In in hcp Ru at the symmetric tilt grain boundary with boundary plane (11-21) and rotation axis [1-100], substituting for Ru on the boundary plane, one solute atom per 0.84 nm² by DFT (r2SCAN) (remark: this method missed its lab check) => segregation energy from a substitutional site in bulk Ru (negative if bound) -0.45 eV